Simulation summary

Formula, System, Theory, Remark, Result
"F-Ge(100) surface (2×1, 1 F on each dimer atom)", "etch step (*Ge)GeF3 + H2O(g) → *GeH + GeF3(OH)(g) (H2O breaking the last Ge-Ge back bond; once the site has reacted with 2 F2), 1.28 nm² surface cell", r2SCAN+rVV10, may include the relief of strain in an etched pit; other bonds change too, zero-point correction to the reaction energy (from the separated reactants to the separated products) -0.04 eV
the gas-phase dissociation YCp2H → YCpH + Cp, -, PBE0-D3(BJ)//ωB97X-D3(BJ), not checked against measurements, bond dissociation energy at 0 K 4.50 eV